Simulation summary

Compound, Symmetry, System, Theory, Remark, Result
HI adsorbed on Si-terminated IrSi(011) (axes b < a < c), -, -, r2SCAN+rVV10//rev-vdW-DF2, "the same calculation in rev-vdW-DF2 missed its lab check on binding energies; some starts fell apart, so it may be short-lived", harmonic free energy of adsorption at 10 Pa (200 °C) 0.58 eV; harmonic free energy of adsorption at 10 Pa (300 °C) 0.80 eV; harmonic free energy of adsorption at 10 Pa (400 °C) 1.01 eV
inward migration of C at the NiSi2(111) surface with Si termination, -, "2.0 C/nm², most stable site at depth ≤ 2.58 Å → most stable site at 2.58–5.16 Å depth", RPBE + harmonic transition-state theory on rescaled rev-vdW-DF2 geometries and vibrations, not checked against measurements, log10 of the rate constant in s⁻¹ (200 °C) 3.3; log10 of the rate constant in s⁻¹ (300 °C) 5.0; log10 of the rate constant in s⁻¹ (400 °C) 6.1
H3O⁺-mediated Ge–O bond hydrolysis in GeCl2(OH)–OGeH3 (GeO2 cluster model) in aqueous solution, -, "3 additional explicit water molecules, 1 M etchant, associative mechanism", ωB97M-V/SMD//B3LYP-D4, this method missed its lab check, "Gibbs energy barrier at 25 °C (largest rise from the reactants or any minimum reached first) 57.9 kJ/mol; log10 of the Eyring rate per bond in s⁻¹ (25 °C, 1 mol/L of etchant) 2.7; log10 of the second-order Eyring rate constant per bond in L mol⁻¹ s⁻¹ (25 °C, dilute limit) 2.7"
amorphous Al2O3 film surface with an areal OH density of 7.2/nm², -, "reaction Ru(tmm)(CO)3 → Ru(tmm)(CO)2* + CO (Ru(tmm)(CO)3 = tricarbonyl(trimethylenemethane)ruthenium) at a full inhibitor layer of aniline (bound by aniline + OH* → C6H6N* + H2O; 4.5 per nm²), less one molecule per cell,, 1.11 nm² slab cell, gas phase at 10 Pa", transition-state theory on ωB97M-V//r2SCAN+rVV10, "not checked against measurements; from a constrained structure, not a true saddle; one patch of a glass that a learned potential made; the slab has a lower form; with estimated vibrations", log10 of the rate constant of the reaction from the adsorbed state in s⁻¹ (250 °C) -19.6
surface reaction CH2OH_ads → CHOH_ads + H_ads on single-crystal Mo(111), -, -, harmonic transition-state theory on rev-vdW-DF2, this method missed its lab check on barriers, "log10 of the forward rate constant in s⁻¹ (200 °C) 7.5; log10 of the forward rate constant in s⁻¹ (300 °C) 8.5; log10 of the forward rate constant in s⁻¹ (400 °C) 9.2; log10 of the backward rate constant in s⁻¹ (300 °C, per site at unit coverages) 7.0"
amorphous HfO2 on an amorphous SiO2 substrate, -, O atom (bonded to 1 Si at 1.64 Å and 2 Hf at 2.15 to 2.28 Å; 2.3 Å from the defect's centre; 1.2 Å into the amorphous HfO2 from the interface) at an O vacancy (charge +1; spin moment 1 μB; 2.7 Å into the amorphous HfO2 from the interface) in a stack, r2SCAN ΔSCF on HSE06 geometries, atoms' shifts narrowly missed their lab check; one small model of the interface; the mean of any spin-split line; includes a wider rearrangement of the stack, core-level O 1s binding-energy shift (relative to the same atom without the defect) 0.76 eV
SiF2N(CH3)2* → SiFN(CH3)2* + F* on Ni/Si-terminated NiSi(111), -, -, rev-vdW-DF2, not checked against measurements; the surface itself rearranges, reaction energy (each species adsorbed separately) -0.20 eV
H-passivated Ge(100)-2×1 with each dimer atom bonded to one H, -, "reaction Ge-H* + SnCl4 → Ge-Cl* + SnHCl3, 1.28 nm² slab cell, gas phase at 10 Pa", transition-state theory on r2SCAN+rVV10, this method missed its lab check on sticking probabilities, "log10 of the net rate per site in s⁻¹, ignoring competing reactions (150 °C) -5.6; log10 of the net rate per site in s⁻¹, ignoring competing reactions (250 °C) -4.5; log10 of the net rate per site in s⁻¹, ignoring competing reactions (350 °C) -3.7; log10 of the net rate per site in s⁻¹, ignoring competing reactions (450 °C) -3.1"
Pd2Si, P-62m, "jump of one host Pd atom into a neighboring Pd vacancy, 2.82 Å jump with fractional vector -0.34, 0, 0.5, from the 3f Pd site to the 3g Pd site", RPBE + a wind-force scattering model, "the same calculation in r2SCAN missed its lab check; the crystal distorts easily, so it may depend on the cell; its sign is often wrong in transition metals", "electron-wind coefficient K, the wind's effective charge times the resistivity (negative if pushed along the electron flow) (current along the jump) -193 μΩ cm"
unsupported (101) nanosheet comprising 8 cationic layers of t-Hf0.5Zr0.5O2 (P42/nmc), -, "indexed on a 3.6 × 3.6 × 5.2 Å cell, Hf and Zr in alternate planes, in-plane lattice relaxed, with areas as cut, bare", r2SCAN+rVV10, not checked against measurements, effective coordination number in cation layer 7 (counted from the face with the higher vacuum level) 7.2; effective coordination number in cation layer 8 (counted from the face with the higher vacuum level) 6.5
amorphous InGaZnO4 generated with a cooling rate of 3 K/ps, -, "Zn atom (bonded to 4 O; to 5 O without the defect; 2.12 Å from the defect) at an O vacancy (charge +2; the missing O was bonded to 2 In, 1 Ga and 1 Zn; nearest metals In at 2.0 Å, Zn at 2.1 Å, Ga at 2.3 Å, In at 2.8 Å and In at 2.8 Å)", HSE06 on r2SCAN geometries, "such values missed their lab check; a learned potential made the glass; includes a lasting rearrangement of the glass; the sign means little, as η is near 1", quadrupole coupling C_Q of ⁶⁷Zn -25.6 MHz
unsupported (001) nanosheet comprising 6 cationic layers of t-ZrO2 (P42/nmc), -, "Miller indices referred to a 3.6 × 3.6 × 5.2 Å cell, under -3% biaxial strain, clean surfaces", one-shot HSE06 on r2SCAN+rVV10 orbitals and geometries, not checked against measurements, "surface energy (mean of both faces, relative to the equally strained crystal) 1.2 J/m²; energy relative to the bulk monoclinic (P21/c) phase without strain 500.1 meV per cation; energy of the equally strained crystal that it was cut from relative to the bulk monoclinic (P21/c) phase without strain 198.2 meV per cation"
adsorbate-free W(110) surface, -, "ordered monolayer of the amine C4H11N (R-NH2 → RNH2*, R = butyl), 4.72 molecules per square nanometre, with 1 in the computational cell", rev-vdW-DF2, this kind of calculation missed its lab check, "monolayer thickness (from the uncoated surface's top atom to the molecules', not counting H) 6.9 Å"
4H-SiC, -, "Cd replacing Si, 4H structure, h site of the Si sublattice, defect charge -2, 1 × 10^20 defects per cm³, scattering by free carriers omitted, mean over directions", r2SCAN + T-matrix and Boltzmann transport, this method missed its lab check on dopants that give free carriers; the defect's scattering is probably a little low, lattice thermal conductivity at 300 K (with only the defect's force-constant change) 279 W/(m K)
gaseous SiF3(OSiMe3)⁺, -, "doublet, cation of: trifluoro(trimethylsiloxy)silane", ωB97X-D3(BJ), -, Hirshfeld spin population on the trimethylsiloxo ligand 1
wurtzite AlN with Zn on 6.25% of the cation sites and compensating vacancies on 2.08% of the N sites, -, "stress-free, one quasi-random Al45Zn3N47 cell", r2SCAN+rVV10, -, mean Bader charge of Al 2.50 e; mean Bader charge of Zn 1.05 e; mean Bader charge of N -2.46 e
Cd-doped wurtzite ZnO with Cd on 33.3% of cation sites, -, "zero pressure, one Zn32Cd16O48 SQS", r2SCAN+rVV10, not checked against measurements, lattice constant a 3.349 Å; lattice constant c 5.346 Å
"In-Ga-Zn oxide (amorphous, 2:3:1 metal atomic ratio)", -, "O atom (bonded to 1 In, 1 Ga and 2 Zn; 3.52 Å from the defect) at interstitial H (charge +1; as a hydroxyl; nearest metals Ga at 2.4 Å, Ga at 2.5 Å, Ga at 2.8 Å, Ga at 2.8 Å and In at 3.2 Å)", LAK on r2SCAN geometries, such values missed their lab check; a learned potential made the glass, quadrupole coupling C_Q of ¹⁷O 3.02 MHz
"an extra In atom in amorphous SiO2 of ordinary density, built by bond switching", -, "charge 0, mean over cells' lowest sites", DD-PBE0 on r2SCAN geometries, not checked against measurements; the glass is a bond-switching model, solution energy (against a free In atom) 0.04 eV
planar-constrained hexagonal h-ZnO with 16.7% of the cations replaced by Cd, -, "zero pressure, one Zn40Cd8O48 SQS", r2SCAN+rVV10, not checked against measurements, lattice constant a 3.476 Å; lattice constant c 4.524 Å
SiF2CH3(ads) → CH3(ads) + SiF2(ads) on Mo3Si(110) with Si termination, -, -, RPBE//rev-vdW-DF2, -, activation barrier from the adsorbed reactant 0.79 eV
O on Se's site beside a vacancy of Se in the same plane in free-standing monolayer 2H-MoSe2, -, -, r2SCAN+rVV10+SOC, such values missed their lab check, transition level above valence band (+1/0) -0.38 eV; transition level below conduction band (+1/0) 1.84 eV; transition level relative to the vacuum level (+1/0) -5.86 eV; transition level above valence band (0/-1) 1.21 eV; transition level below conduction band (0/-1) 0.26 eV; transition level relative to the vacuum level (0/-1) -4.28 eV
"amorphous Si2N2O surface (NH2: 1.7 nm⁻², OH: 3.4 nm⁻², NH: 3.4 nm⁻²) with adsorbed Mo(C6H6)2", -, "molecular adsorbate, areal density 0.85 nm⁻²", rev-vdW-DF2//r2SCAN+rVV10, "not checked against measurements; one small patch, and a learned potential made the glass; the surface is metastable, as it has a lower form", adsorption energy (negative if bound) -0.67 eV
α-cristobalite SiO2(101) with 4.9 Q³ silanols/nm², -, "C atom (in a molecule with no bond to the surface; bonded to H, 2 C and Ru; one of 5 alike) of intact adsorbed (2,4-dimethylpentadienyl)(ethylcyclopentadienyl)ruthenium, 0.61 nm⁻² coverage", r2SCAN ΔSCF on r2SCAN+rVV10 geometries, not checked against measurements, "core-level C 1s binding-energy shift (relative to C bonded to H, 2 C and Ru in gaseous Ru(EtCp)(dmpd), 1.43, 1.43 and 2.19 Å from its heavy neighbours) 0.37 eV; initial-state part of the C 1s shift (relative to C bonded to H, 2 C and Ru in gaseous Ru(EtCp)(dmpd), 1.43, 1.43 and 2.19 Å from its heavy neighbours) 0.89 eV; final-state (screening) part of the C 1s shift (relative to C bonded to H, 2 C and Ru in gaseous Ru(EtCp)(dmpd), 1.43, 1.43 and 2.19 Å from its heavy neighbours) -0.52 eV"
am-HfO2 with a surface OH concentration of 6.7 per nm², -, "C atom (in C5HF6O2; bonded to H and 2 C) of reacted hexafluoroacetylacetone (enol) (split into C5HF6O2 (on Hf) and H (on O)), 0.84 nm⁻² coverage", r2SCAN ΔSCF on r2SCAN+rVV10 geometries, "not checked against measurements; one small patch, and a learned potential made the glass; other products may be lower", core-level C 1s binding-energy shift (relative to C bonded to H and 2 C in gaseous Hhfac) -2.43 eV; initial-state part of the C 1s shift (relative to C bonded to H and 2 C in gaseous Hhfac) -1.17 eV; final-state (screening) part of the C 1s shift (relative to C bonded to H and 2 C in gaseous Hhfac) -1.26 eV
amorphous In-Zn oxide (In:Zn = 1:3), -, "O atom (bonded to 4 Zn; 3.19 Å from the defect) at interstitial H (charge -1; as H on metal; nearest metals Zn at 1.7 Å, Zn at 1.7 Å, Zn at 2.6 Å, Zn at 2.6 Å and Zn at 2.7 Å)", HSE06 on r2SCAN geometries, such values missed their lab check; a learned potential made the glass; usually not the lowest form at this charge, quadrupole coupling C_Q of ¹⁷O 1.83 MHz
gas-phase OH⁺ formation via e⁻ + Be(OH)2 → Be(OH) + OH⁺ + 2e⁻, -, -, CCSD(T)//ωB97X-D3(BJ), not checked against measurements, thermochemical threshold energy at 0 K 18.90 eV
amorphous La2O3 on an amorphous SiO2 substrate, -, O atom (bonded to 1 Si at 1.61 Å and 2 La at 2.59 to 2.63 Å; 0.6 Å into the amorphous La2O3 from the interface) in a stack, PBEsol ΔSCF on HSE06 geometries, atoms' shifts narrowly missed their lab check; one small model of the interface, core-level O 1s binding-energy shift (relative to the mean line inside the amorphous La2O3) 1.45 eV; initial-state part of the O 1s shift (relative to the mean line inside the amorphous La2O3) 0.52 eV; final-state (screening) part of the O 1s shift (relative to the mean line inside the amorphous La2O3) 0.93 eV
VAl3, #139, "Al vacancy defect, D0_22 structure", RPBE + transition-state theory with r2SCAN vibrations, the same calculation in r2SCAN missed its lab check on diffusion in compounds, log10 of the defect's own diffusion coefficient in cm²/s at 300 °C (along c) -10.7
an isolated pair of neutral Ne and I atoms, -, "lowest electronic state found, spin-unrestricted", scalar-relativistic LDA, unlike r2SCAN's, net number of unpaired spins (0.2 Å apart) 1
a Ge vacancy near the interface of pseudomorphic Si0.75Ge0.25 on Si(001), -, "3.4 Å into the Si0.75Ge0.25 from interface 1, at a site bonded to 2 Ge + 2 Si", HISS, one site in one model; shallow levels aren't counted; includes a wider rearrangement of the stack, stable charge with the Fermi level at the VBM of Si0.75Ge0.25 0.00 e; stable charge with the Fermi level at the CBM of Si0.75Ge0.25 -2 e
"wurtzite GaN alloyed with Ca and Si at 8.33% and 8.33% of the cation sites, respectively", -, "zero external stress, random alloy modelled by one Ga40Ca4Si4N48 SQS, no domain walls", HSE06 hybrid DFT, not checked against measurements, "piezoelectric constant e33 0.77 C/m²; piezoelectric constant e31 -0.38 C/m²; piezoelectric constant e15 -0.32 C/m²; piezoelectric constant e31,f of a clamped film -0.61 C/m²"